Calculated properties

formula & symmetry & theory & volume [Å³/atom] \\
\hline
Mg3Pd4As & R-3m & r²SCAN & 16 \\
KTaSi3O9 & P-6c2 & r²SCAN & 14 \\
Sc4Ir3Ag & P4/mmm & r²SCAN & 17 \\
Nb6CoRu5 & C2/m & r²SCAN & 16 \\